First-principles data

| Formula | Case | Method | Remark | Harmonic free energy of adsorption at 10 Pa and 200 °C [eV] | Harmonic free energy of adsorption at 10 Pa and 300 °C [eV] | Harmonic free energy of adsorption at 10 Pa and 400 °C [eV] |
|---|---|---|---|---|---|---|
| NCCHO adsorbed on Cu(111) | - | r2SCAN+rVV10//rev-vdW-DF2 | the same calculation in rev-vdW-DF2 missed its lab check on binding energies | 0.14 | 0.39 | 0.65 |
| Ni(111) with adsorbed HCl | - | optB88-vdW//rev-vdW-DF2 | the same calculation in rev-vdW-DF2 missed its lab check on binding energies | 0.65 | 0.83 | 1.00 |
| MoO2Cl2 adsorbed on Mo(321) | - | rev-vdW-DF2 | this method missed its lab check on binding energies; some starts fell apart, so it may be short-lived | -4.74 | -4.45 | -4.16 |
| CH3I adsorbed on Ni/Si-terminated NiSi(111) | - | r2SCAN+rVV10//rev-vdW-DF2 | the same calculation in rev-vdW-DF2 missed its lab check on binding energies | 0.40 | 0.62 | 0.83 |
| MoO$_2$I$_2$ on Si-terminated tetragonal MoSi$_2$(112) | - | r2SCAN+rVV10//rev-vdW-DF2 | the same calculation in rev-vdW-DF2 missed its lab check on binding energies; the surface itself rearranges; some starts fell apart, so it may be short-lived | -2.31 | -2.01 | -1.72 |
| Ir(C2H4)2Cp adsorbed on Ir(211) | - | rev-vdW-DF2 | this method missed its lab check on binding energies; some starts fell apart, so it may be short-lived | -2.18 | -1.84 | -1.51 |
| WOCl adsorbed on Si-terminated tetragonal WSi2(112) | - | r2SCAN+rVV10//rev-vdW-DF2 | the same calculation in rev-vdW-DF2 missed its lab check on binding energies | -4.79 | -4.49 | -4.19 |
| CH$_2$NH surface species on an Al$_3$Ti(110) slab with aluminum termination | - | r2SCAN+rVV10//rev-vdW-DF2 | the same calculation in rev-vdW-DF2 missed its lab check on binding energies | -0.33 | -0.06 | 0.21 |
| Al(C$_2$H$_5$)$_2$Br surface species on an Al$_3$Ta(110) slab with aluminum termination | - | r2SCAN+rVV10//rev-vdW-DF2 | the same calculation in rev-vdW-DF2 missed its lab check on binding energies; some starts fell apart, so it may be short-lived | -0.49 | -0.20 | 0.08 |
| CH$_3$C(CH$_2$)NH$_2$ on Al-terminated θ-CuAl$_2$(001) | - | rev-vdW-DF2 | this method missed its lab check on binding energies | -0.37 | -0.08 | 0.22 |
| Al(CH$_3$CH(CH$_2$)CH$_3$)F$_2$(ads) on RuAl(100) with outermost Al layer | - | optB88-vdW//rev-vdW-DF2 | the same calculation in rev-vdW-DF2 missed its lab check on binding energies | -1.27 | -0.98 | -0.69 |
| SiHF$_3$ surface species on a TaSi$_2$(10$\bar{1}$2) slab with silicon termination | - | rev-vdW-DF2 | this method missed its lab check on binding energies; some starts fell apart, so it may be short-lived | 0.86 | 1.07 | 1.28 |
| adsorbed CH$_2$CHCCH on Al/Ir-terminated IrAl(110) | - | r2SCAN+rVV10//rev-vdW-DF2 | the same calculation in rev-vdW-DF2 missed its lab check on binding energies | -1.85 | -1.54 | -1.23 |
| ZrBr3 adsorbed on Si-terminated ZrSi2(021) (axes c < a < b) | - | RPBE//rev-vdW-DF2 | the same calculation in rev-vdW-DF2 missed its lab check on binding energies | -0.59 | -0.30 | -0.01 |
| adsorbed CH$_3$I on Al/Sc-terminated Al$_3$Sc(111) | - | rev-vdW-DF2 | this method missed its lab check on binding energies | 0.33 | 0.54 | 0.76 |
| W(110) with adsorbed WCl$_4$ | - | optB88-vdW//rev-vdW-DF2 | the same calculation in rev-vdW-DF2 missed its lab check on binding energies | -3.81 | -3.51 | -3.22 |
| BHCl2 adsorbed on Rh(111) | - | r2SCAN+rVV10//rev-vdW-DF2 | the same calculation in rev-vdW-DF2 missed its lab check on binding energies; the slab's lower magnetic state isn't used | -0.95 | -0.70 | -0.45 |
| C$_2$H$_4$/ε-TaN(10$\bar{1}$1) (N-terminated surface) | - | r2SCAN+rVV10//rev-vdW-DF2 | the same calculation in rev-vdW-DF2 missed its lab check on binding energies | -1.15 | -0.90 | -0.66 |
| adsorbed TiF$_3$ on the Si termination of C49-TiSi$_2$(021) (indexed with a < c < b) | - | RPBE//rev-vdW-DF2 | the same calculation in rev-vdW-DF2 missed its lab check on binding energies; the surface itself rearranges | 0.19 | 0.47 | 0.75 |
| HfI3 adsorbed on Si-terminated HfSi(210) (axes b < c < a) | - | RPBE//rev-vdW-DF2 | the same calculation in rev-vdW-DF2 missed its lab check on binding energies | -1.36 | -1.08 | -0.79 |
| CH3C(CH2)CH3 adsorbed on Ru/Si-terminated CsCl-type RuSi(110) | - | optB88-vdW//rev-vdW-DF2 | the same calculation in rev-vdW-DF2 missed its lab check on binding energies | 0.48 | 0.74 | 1.00 |
| adsorbed SiH$_4$ on Co/Si-terminated CoSi(100) | - | r2SCAN+rVV10//rev-vdW-DF2 | the same calculation in rev-vdW-DF2 missed its lab check on binding energies; the slab's lower magnetic state isn't used | -0.19 | 0.04 | 0.27 |
| AlF$_3$ adsorbed on Al-terminated γ-TiAl(110) | - | RPBE//rev-vdW-DF2 | the same calculation in rev-vdW-DF2 missed its lab check on binding energies | -0.39 | -0.14 | 0.11 |
| HCN surface species on a Mo$_3$Si(110) slab with silicon termination | - | optB88-vdW//rev-vdW-DF2 | the same calculation in rev-vdW-DF2 missed its lab check on binding energies | -0.16 | 0.11 | 0.37 |
| F atom adsorbed on the Si-terminated Mo$_5$Si$_3$(110) surface | - | r2SCAN+rVV10//rev-vdW-DF2 | the same calculation in rev-vdW-DF2 missed its lab check on binding energies | -3.90 | -3.70 | -3.49 |
| Ru(hfac)2(CO)2 adsorbed on Ru(0001) | hfac: hexafluoroacetylacetonate | optB88-vdW//rev-vdW-DF2 | the same calculation in rev-vdW-DF2 missed its lab check on binding energies | -1.89 | -1.53 | -1.19 |
| iPr-dad adsorbed on Si-terminated CoSi2(111) | iPr-dad: 1,4-diisopropyl-1,4-diazabutadiene | rev-vdW-DF2 | this method missed its lab check on binding energies | -0.88 | -0.55 | -0.22 |
| CH$_2$NH adsorbed on Si-terminated IrSi(011) (axes b < a < c) | - | optB88-vdW//rev-vdW-DF2 | the same calculation in rev-vdW-DF2 missed its lab check on binding energies | -0.25 | 0.03 | 0.30 |
| C2H2 adsorbed on Si-terminated MnP-type RhSi(011) (axes b < a < c) | - | RPBE//rev-vdW-DF2 | the same calculation in rev-vdW-DF2 missed its lab check on binding energies | -0.32 | -0.05 | 0.21 |
| CH3C(CH3)O adsorbed on Co(0001) | - | r2SCAN+rVV10//rev-vdW-DF2 | the same calculation in rev-vdW-DF2 missed its lab check on binding energies | 0.17 | 0.45 | 0.73 |
| PtI$_2$ adsorbed on Si-terminated PtSi(011) (axes b < a < c) | - | optB88-vdW//rev-vdW-DF2 | the same calculation in rev-vdW-DF2 missed its lab check on binding energies | -3.16 | -2.89 | -2.62 |
| NiCp(NO) adsorbed on Al/Ni-terminated NiAl(110) | - | r2SCAN+rVV10//rev-vdW-DF2 | the same calculation in rev-vdW-DF2 missed its lab check on binding energies | -1.17 | -0.90 | -0.62 |